First-principles data

Formula	Symmetry	Functional	Nearest-neighbour bond length d(C–H) [Å]	Nearest-neighbour bond length d(C–O) [Å]	Nearest-neighbour bond length d(C–N) [Å]	NN C–C separation [Å]	NN N–N separation [Å]
C17H14N2O2	P-1	r2SCAN+rVV10	1.08	1.23	1.30	1.35	1.36